Calculations on LaScNi2 (Amm2) with DFT-r2SCAN yield a modulus of rigidity of 24.7 GPa, an E of 66.6 GPa, a Poisson ratio (ν) of 0.35, a density of 6.46 g cm⁻³, a bulk modulus of elasticity of 71.2 GPa and an elastic anisotropy (universal index) of 0.39.

Calculations on Hf$_2$Ta$_3$Ga$_4$ (P2$_1$/c) with DFT-r2SCAN yield a ρλ along the worst axis of 27.7 ×10⁻¹⁶ Ω m².